First-principles data

LiNiF4 (C2/m) by r2SCAN+U shifted to the HSE06 gap → onset of direct absorption at 1 per μm 3.60 eV, calculated onset above band gap 0.23 eV, onset of direct absorption at 10 per μm 4.52 eV, direct absorption at 589 nm 0.00 per μm, efficiency of an ideal solar cell 0.5 μm thick by direct absorption 0.8 %